DFT results

The reaction Si-H* + SiMe3(NMe2) → Si-SiMe3* + HNMe2 (SiMe3(NMe2) = (dimethylamino)trimethylsilane) on silicon (100)-(2×1) surface in which every dimer carries one NH2 group and one hydrogen atom (NH2 always on the same side of the row) (1.18 nm² supercell) was studied in HSE06-D3(BJ)//r²SCAN+rVV10 (remark: r2SCAN+rVV10 missed its lab check on barriers; a higher saddle may lie on the way; the saddle covers only part of the step), where its activation barrier (from the adsorbed state) equals 1.24 eV and its transition-state energy (relative to the separated reactants) equals 0.63 eV.
the gas-phase dissociative ionization e⁻ + Ti(OiPr)4 → Ti(OiPr)3⁺ + OiPr + 2 e⁻ was studied in PBE0-D3(BJ)//ωB97X-D3(BJ) (remark: not checked against measurements), where its thermochemical threshold energy at 0 K equals 10.29 eV.
Within HSE06 on r²SCAN geometries, an In atom (bonded to 6 O at 2.10 to 2.52 Å) in a-InGaZnO4 (cooling rate 3 K/ps) (pristine structure from quench run 4) (remark: such values missed their lab check, which had only other elements; a learned potential made the glass) is found to have a quadrupole coupling C_Q of ¹¹⁵In of 244 MHz.
Within HSE06-D3(BJ)//r²SCAN+rVV10, the reaction HfCl4 → HfCl3* + Cl* (dissociative adsorption) on bare Cu2O(111) (1.24 nm² cell) (remark: not checked against measurements; the reference surface relaxed to a lower form) is found to have an adsorption energy before reaction (negative if bound) of -3.83 eV and a reaction energy (from the separated reactants to the product) of -3.30 eV.
Within harmonic transition-state theory on RPBE//rev-vdW-DF2, CH3CNC(ads) → CH3C(ads) + CN(ads) on δ-Ni2Si(100) with Ni termination, axes b < a < c is found to have a log10 of the forward rate constant in s⁻¹ (200 °C) of 5.6, a log10 of the forward rate constant in s⁻¹ (300 °C) of 7.0, a log10 of the forward rate constant in s⁻¹ (400 °C) of 7.9 and a log10 of the backward rate constant in s⁻¹ (300 °C, per site at unit coverages) of 3.0.
Within HSE06//r²SCAN+rVV10, the removal of one surface atom as H2O(g) on initially bare monoclinic ZrO2(-111), after adsorbing 1.5 HF per nm² (1.33 nm² cell) (remark: not checked against measurements; an upper bound) is found to have a removal energy (at the easiest site found, with any ligands taken from the surface) of 1.76 eV.
Within r²SCAN-D4//ωB97X-D3(BJ), the gas-phase dissociative electron attachment e⁻ + O2 → O⁻ + O (parent molecule: oxygen) (remark: not checked against measurements) is found to have a thermochemical threshold energy at 0 K of 4.01 eV.
Within DFT-HSE06, a pair made of substitutional O on the N site and F at an interstitial site in gallium nitride (GaN) (charge +1, spin 1/2, about C1 symmetry, nucleus: Ga with 4 N at 1.95 to 1.96 Å, 2.7 Å from the atom with the most spin) (remark: this charge is never the stable one; the sign means little, as η is near 1) is found to have a quadrupole coupling eQVzz/h of ⁶⁹Ga of 2.80 MHz and a field-gradient asymmetry η of 0.95.
the reaction IrH(PF3)4(g) + SiHCl3(g) + 1/2 H2(g) → IrSi(s) + 4 PF3(g) + 3 HCl(g) was studied in r²SCAN+rVV10//rev-vdW-DF2 (remark: this method missed its lab check, putting depositions too far uphill), where its electronic reaction energy equals 3.96 eV, its reaction free energy with each gas at 1 bar (200 °C) equals 0.39 eV, its reaction free energy with each gas at 1 bar (300 °C) equals -0.29 eV and its reaction free energy with each gas at 1 bar (400 °C) equals -0.95 eV.
Within r²SCAN+rVV10 on rescaled r²SCAN geometries, N at a vacancy trap on the C sublattice of tantalum carbide (TaC) (Fm-3m, No. 225) (N coordinated by 6 Ta) (remark: not checked against measurements) is found to have a binding energy of interstitial N to the vacancy (positive if they attract, without zero-point energy) of 5.34 eV and a binding energy of interstitial N to the vacancy (positive if they attract, with zero-point energy from r2SCAN) of 5.40 eV.
Within PBE0-D3(BJ)/SMD//B3LYP-D4, the Si(SiH3)2F-H + H2O2 reaction (aqueous Si-H oxidation, cluster model of Si) (extra explicit H2O: 3, etchant: 1 mol/L, reaction type: multistep oxidation) (remark: this method missed its lab check; the change with temperature is unreliable) is found to have a log10 of the Eyring rate per bond in s⁻¹ (80 °C, 1 mol/L of etchant) of -2.3.
Within B3LYP-D4/C-PCM with no outer waters, [Cu(C5H7O2)(H2O)4]⁺ in aqueous solution (octahedral, doublet, ligand bound by 2 carbonyl O; ligand, in any protonation state: acetylacetonate) is found to have a highest harmonic wavenumber of 3845 cm-1.